{"formula": "monoclinic HfO2", "sg": "P21/c", "case": "C–Sc complex (C_O–Sc_Hf), charge +2, spin 1/2, on the O site with 3 Hf at a mean 2.08 Å, about C1 symmetry, nucleus: Hf with 7 O at 2.07 to 2.21 Å, 2.9 Å from the atom with the most spin", "xc": "DD-PBE0 on HSE06 geometries", "remark": "the isotropic part lacks core polarization", "isotropic component of the ¹⁷⁷Hf hyperfine tensor [MHz]": 18.2, "dipolar ¹⁷⁷Hf hyperfine coupling constant T (A∥ = a_iso + 2T) [MHz]": 2.03}
{"formula": "HfZrO4", "sg": "Pc", "case": "Al–Ga complex (Al_Zr–Ga_Hf), polar orthorhombic phase, Hf and Zr in alternate (001) planes, charge -1, spin 1/2, about C1 symmetry, nucleus: Hf with 7 O at 2.02 to 2.27 Å, 3.23 Å from the atom with the most spin", "xc": "DFT-HSE06", "remark": "this charge is never the stable one; the isotropic part lacks core polarization", "isotropic component of the ¹⁷⁷Hf hyperfine tensor [MHz]": -1.74, "dipolar ¹⁷⁷Hf hyperfine coupling constant T (A∥ = a_iso + 2T) [MHz]": -0.04}